DFT results

According to DD-r2SCAN, the complex formed by hydrogen at an interstitial site and a substitutional carbon impurity at the oxygen site in monoclinic gallium oxide (on the O site with 3 Ga neighbours at a mean 1.91 Å, net spin 0 μB at charge +3 and 1 μB at charge +2, in a metastable form at charge +3) (remark: it has rearranged away from the named sites; one charge is never the lowest (negative U); such values missed their lab check) has a vertical photoluminescence energy for electron capture at charge +3 of 1.43 eV and a vertical optical ionization energy, electron to the conduction band, initial charge state +2 of 4.72 eV.
At the HISS level, interstitial phosphorus in gallium phosphide (net spin 0 μB at charge +1 and 1 μB at charge 0, in a metastable form at charge +1) (remark: such values missed their lab check) shows a vertical photoluminescence energy for electron capture at charge +1 of 1.67 eV, a vertical optical ionization energy, electron to the conduction band, initial charge state 0 of 2.28 eV, a vertical emission energy for radiative capture of a hole by the defect in charge state 0 of 0.26 eV and a vertical optical ionization energy, hole to the valence band, initial charge state +1 of 0.87 eV.
At the DD-r2SCAN level, a substitutional tungsten impurity at the aluminum site in sapphire (alumina) (net spin 1 μB at charge +2 and 2 μB at charge +1) (remark: a lower state was found; such values missed their lab check) shows a vertical photoluminescence energy for electron capture at charge +2 of 4.89 eV, a vertical optical ionization energy, electron to the conduction band, initial charge state +1 of 7.43 eV, a vertical emission energy for radiative capture of a hole by the defect in charge state +1 of 2.72 eV and a vertical optical ionization energy, hole to the valence band, initial charge state +2 of 5.26 eV.
According to HISS, Fe on Ga's site next to a vacancy of N in wurtzite GaN (space group P63mc) (net spin 5 μB at charge +1 and 4 μB at charge 0) (remark: such values missed their lab check) has a vertical photoluminescence energy for electron capture at charge +1 of 1.86 eV, a vertical optical ionization energy, electron to the conduction band, initial charge state 0 of 2.98 eV, a vertical emission energy for radiative capture of a hole by the defect in charge state 0 of 1.08 eV and a vertical optical ionization energy, hole to the valence band, initial charge state +1 of 2.20 eV.
At the DD-r2SCAN level, the complex formed by a vacancy on the oxygen sublattice and a substitutional lanthanum impurity at the zirconium site in ordered Hf0.5Zr0.5O2 (space group Pc, No. 7) (on the O site with 1 Hf + 2 Zr neighbours at a mean 2.11 Å, net spin 1 μB at charge 0 and 0 μB at charge -1) (remark: the host also self-traps holes; such values missed their lab check) shows a vertical emission energy for radiative capture of a hole by the defect in charge state -1 of 4.13 eV and a vertical optical ionization energy, hole to the valence band, initial charge state 0 of 5.82 eV.
At the DD-r2SCAN level, a substitutional magnesium impurity at the aluminum site in aluminum nitride (net spin 1 μB at charge 0 and 0 μB at charge -1) (remark: such values missed their lab check) shows a vertical photoluminescence energy for electron capture at charge 0 of 4.55 eV, a vertical optical ionization energy, electron to the conduction band, initial charge state -1 of 6.21 eV, a vertical emission energy for radiative capture of a hole by the defect in charge state -1 of 0.44 eV and a vertical optical ionization energy, hole to the valence band, initial charge state 0 of 2.10 eV.
According to DD-r2SCAN, a substitutional osmium impurity at the cadmium site in cadmium telluride (net spin 1 μB at charge +1 and 2 μB at charge 0) (remark: the spin is unsure; such values missed their lab check) has a vertical photoluminescence energy for electron capture at charge +1 of 0.56 eV, a vertical optical ionization energy, electron to the conduction band, initial charge state 0 of 1.08 eV, a vertical emission energy for radiative capture of a hole by the defect in charge state 0 of 0.72 eV and a vertical optical ionization energy, hole to the valence band, initial charge state +1 of 1.24 eV.
At the DFT-HSE06 level, a substitutional scandium impurity at the cerium site in ceria (CeO2) (space group Fm-3m, No. 225) (net spin 3 μB at charge +2 and 2 μB at charge +1) (remark: the same atoms are lower as another defect; such energies were too low in their lab check) shows a vertical photoluminescence energy for electron capture at charge +2 of 1.57 eV and a vertical optical ionization energy, hole to the valence band, initial charge state +2 of 2.05 eV.